r²SCAN run on SnTiC2 in R-3m finished: density of states within about 0.2 eV of the Fermi level = 0.168 states/eV per atom, mean Fermi velocity = 5.005 10⁵ m/s
r²SCAN run on Pt₂Co₂SiGe₃ in #6 (remark: doubtful) finished: density of states within about 0.2 eV of the Fermi level = 0.196 states/eV per atom
DFT-LDA run on ordered Nb₀.₂₅Ta₀.₇₅Si in #25 finished: density of states within about 0.2 eV of the Fermi level = 0.346 states/eV per atom
GGA-PBEsol run on BiVS₄ in #187 finished: density of states within about 0.2 eV of the Fermi level = 0.716 states/eV per atom, spin polarisation near the Fermi level = -27.15 %, largest spin moment on one atom = 0.694 μB
PW91 run on cubic MoC, same cell size and shape as NbC finished: density of states within about 0.2 eV of the Fermi level = 0.731 states/eV per atom, mean Fermi velocity = 5.120 10⁵ m/s, largest spin moment on one atom = 0.000 μB
GGA-PBEsol run on RhCo3 in Cmmm, +1.6% biaxial strain in the (010) plane, other dimensions held finished: density of states within about 0.2 eV of the Fermi level = 1.348 states/eV per atom, spin polarisation near the Fermi level = -59.54 %, largest spin moment on one atom = 1.920 μB
r²SCAN run on VNbC₂ in #187, -3% (0001) biaxial strain finished: density of states within about 0.2 eV of the Fermi level = 0.529 states/eV per atom, mean Fermi velocity = 3.637 10⁵ m/s, energy relative to the unstrained cell = 31.48 meV/atom, mean in-plane stress, positive in tension = -17.67 GPa
optB86b-vdW run on Pb₂NbZrO₆ in #225 finished: density of states within about 0.2 eV of the Fermi level = 0.409 states/eV per atom
GGA-PBE run on CaAgGaSb₂ in #156, +2% (0001) biaxial strain finished: density of states within about 0.2 eV of the Fermi level = 0.285 states/eV per atom
GGA-PBEsol run on ordered Hf₀.₅Zr₀.₅N in #187, +2.4% biaxial (0001) strain at constant perpendicular cell length finished: density of states within about 0.2 eV of the Fermi level = 0.254 states/eV per atom, energy relative to the unstrained cell = 26.25 meV/atom, mean in-plane stress, positive in tension = 14.94 GPa
revTPSS run on rock salt TiC in #225 finished: density of states within about 0.2 eV of the Fermi level = 0.147 states/eV per atom
GGA-PBEsol run on Pb₃HgTaP₄ in #215, under 8 GPa pressure finished: density of states within about 0.2 eV of the Fermi level = 0.430 states/eV per atom
r²SCAN+rVV10 run on rock-salt ZrN in Fm-3m finished: density of states within about 0.2 eV of the Fermi level = 0.325 states/eV per atom, mean Fermi velocity = 10.42 10⁵ m/s
GGA-PBE run on GeSi₂C₃ in #156 finished: density of states within about 0.2 eV of the Fermi level = 0.218 states/eV per atom
AM05 run on Ta₂Rh in #140, same cell size and shape as Zr₂Rh finished: density of states within about 0.2 eV of the Fermi level = 1.032 states/eV per atom
LAK run on Ti₂MoN₃ in #71, under 4 GPa pressure finished: density of states within about 0.2 eV of the Fermi level = 0.401 states/eV per atom
GGA-PBE run on Ti₂MoCN₂ in #156 finished: density of states within about 0.2 eV of the Fermi level = 0.455 states/eV per atom
GGA-PBEsol run on Mo₃Ru₆Ni in #156, +0.5% [1-100] uniaxial strain finished: density of states within about 0.2 eV of the Fermi level = 1.062 states/eV per atom, energy relative to the unstrained cell = 0.239 meV/atom, uniaxial stress, positive in tension = 1.347 GPa
GGA-PBEsol run on Tl₃RuF₆ in #225 finished: density of states within about 0.2 eV of the Fermi level = 0.749 states/eV per atom, spin polarisation near the Fermi level = -99.99 %, largest spin moment on one atom = 0.858 μB
GGA-PBE run on HfCu in #187 finished: density of states within about 0.2 eV of the Fermi level = 0.989 states/eV per atom, mean Fermi velocity = 3.117 10⁵ m/s
LAK run on Rh₂CdGe₃ in #42 finished: density of states within about 0.2 eV of the Fermi level = 0.399 states/eV per atom
GGA-PBE run on Cu₂CdSnO₄ in #164, -3% [1-100] uniaxial strain finished: density of states within about 0.2 eV of the Fermi level = 0.603 states/eV per atom, largest spin moment on one atom = 0.000 μB
TPSS run on Ru2IrAg in C2/m finished: density of states within about 0.2 eV of the Fermi level = 1.321 states/eV per atom, mean Fermi velocity = 3.019 10⁵ m/s
GGA-PBE run on PtPdRu2Si4 in Pm, on the lattice of PtPdNi2Si4 finished: density of states within about 0.2 eV of the Fermi level = 0.605 states/eV per atom